DFT results

| crystal | symmetry | theory | result |
|---|---|---|---|
| SbI3Br2Cl6 | P-1 | hybrid DFT (HSE06) | computed smallest direct band-gap energy E_g,dir 1.84 eV |
| LaAl2Si2 | P-3m1 | a learned potential, quasi-harmonic to first order, on a structure that the potential relaxed and DFT didn't | coefficient of linear thermal expansion parallel to c at 300 K (machine learning force field) 8.4 ppm/°C |
| Sr2CdAs2 | Cmc21 | DFT (r2SCAN) | computed smallest direct band-gap energy E_g,dir 0.97 eV |
| LiSbS | P4/nmm | HSEsol | cell volume per atom 22.2 Å³/atom |